ordered Si0.5Sn0.5 in I2_13, (110) slab, hydrogen-terminated film, 10.1 Å thick
functional: DFT-PBEsol
electron affinity (EA): 4.27 eV

In4AlP4Sb in Imm2, (010) surface, 8.4 Å film
functional: DFT-HSE06
electron affinity (EA): 3.79 eV

LiCN4H2O, substitutional silicon impurity at the carbon site (SiC) in a sheet, 1/4 substitution
functional: HISS
remark: doubtful
electron affinity (EA): 1.35 eV

HfZr2S3Se3 in R3, sheet, 2 layers
functional: r2SCAN+rVV10
remark: doubtful
electron affinity (EA): 5.24 eV

Mo3S10Ti2 in Cm, 2D sheet, 1 ML
functional: DFT-r2SCAN
electron affinity (EA): 6.21 eV

CrInS3, neutral chromium antisite on the indium site (CrIn) in a sheet, 20-atom supercell
functional: DFT (LDA)
remark: doubtful
electron affinity (EA): 5.52 eV

TiSi2C3 in P3m1, (11-20) surface, 4.7 Å film
functional: DFT-HSE06
electron affinity (EA): 4.46 eV

Cl2Fr4O in I4/mmm, (100) slab, 14.5 Å thick
functional: N12
electron affinity (EA): 1.49 eV

HfS9SeSn4, neutral missing sulfur atom (VS) (site 2 of 9) in a sheet, 30-atom supercell
functional: DFT-PBEsol
electron affinity (EA): 5.24 eV

Ni5O8 in C2/m, (100) slab, 9.0 Å thick
functional: DFT-HSE06
remark: not the ground state
electron affinity (EA): 4.30 eV

AsFeTe in P2_1/c, (010) slab, 9.1 Å thick
functional: v2-sregTM
electron affinity (EA): 5.00 eV

N3NbSr2 in C2/c, (001) slab, 6.2 Å thick
functional: r2SCAN+SOC
electron affinity (EA): 1.96 eV

Br2OY2 in C2/m, 2D sheet, thickness of 2 layers
functional: HSE06+D3(BJ)
remark: doubtful: this k-mesh is coarse for a metal
electron affinity (EA): 4.02 eV

AuBiSr in F-43m, (110) slab, 10.0 Å thick
functional: DFT (LDA)
electron affinity (EA): 2.84 eV

KLi2Sb, (010)-cut slab, film thickness ~14 Å, plane indexed on the ordered lattice, Na replacing the outermost Li atoms
functional: DFT-PBEsol
electron affinity (EA): 1.56 eV

AsCuGa2Se2 in Cmc2_1, (110) slab, 11.9 Å thick
functional: LDA+U
electron affinity (EA): 4.39 eV

gamma′-GaSe in R-3m, sheet, 2 layers
functional: PBEsol+D3(BJ)
electron affinity (EA): 4.04 eV
measured: GaSe (phase not stated): electron affinity 3.35 eV

As2Cd in P2_1/c, (001) slab, 12.3 Å thick
functional: DFT-PBEsol
electron affinity (EA): 4.72 eV

ordered K0.2Na0.8I in I4/mmm, (110) slab, 9.8 Å thick
functional: DFT-HSE06
electron affinity (EA): 1.79 eV

cubic ILi, (110) slab, 8.4 Å thick
functional: DFT-r2SCAN
electron affinity (EA): 1.73 eV
measured: ILi (Fm-3m): electron affinity 1.4 eV

MnMoO6Te, neutral missing molybdenum atom (VMo) in a sheet, 36-atom supercell
functional: r2SCAN+rVV10
remark: doubtful
electron affinity (EA): 5.25 eV

AlGa2N2P in Imm2, (100) slab, 10.2 Å thick
functional: DFT (LDA)
electron affinity (EA): 4.09 eV

Al2Si2P3Br3 in P31m, sheet, 2 layers
functional: r2SCAN+D3(BJ)
remark: doubtful
electron affinity (EA): 3.78 eV

BaBiLi in P6_3/mmc, (11-20) slab, 12.4 Å thick
functional: DFT-r2SCAN
electron affinity (EA): 2.67 eV

Br3CaTl in P2_1/m, 2D sheet, 1 ML
functional: DFT-HSE06
electron affinity (EA): 2.28 eV

AgCuIn2Te4 in I-42m, (100) slab, 15.8 Å thick
functional: DFT-PBEsol
electron affinity (EA): 4.93 eV

OSiSr3 in Pnma, (001) slab, 10.6 Å thick
functional: HSE12s
electron affinity (EA): 1.61 eV

BaMnWO6 in P312, (11-20) surface, 7.6 Å film
functional: LDA+U
electron affinity (EA): 5.08 eV

F3Yb, (010)-cut slab, ~10 Å thick, outermost F replaced by Br
functional: DFT-HSE06
remark: doubtful: the result may owe much to the strain of another method's geometry; 4f levels left out
electron affinity (EA): 5.44 eV

Ag2RaS4Sn in I222, (010) slab, 10.8 Å thick
functional: DFT-r2SCAN
electron affinity (EA): 3.91 eV

CaBiO2I in I4mm, (100) surface, 4.0 Å film
functional: optB86b-vdW
electron affinity (EA): 3.17 eV

MoO4Zn in C2/c, 2D sheet, 1 ML
functional: DFT-r2SCAN
electron affinity (EA): 4.60 eV